| Crystal | Symmetry | System | Theory | Work function Φ [eV] |
|---|---|---|---|---|
| RuPd<sub>2</sub>NiGe<sub>2</sub> | P4<sub>2</sub>/nmc | (001) slab, slab thickness = 12.7 Å | DFT-HSE06 | 4.65 |
| La2O | P4/mmm | (110) surface, 12.8 Å film | HISS | 2.37 |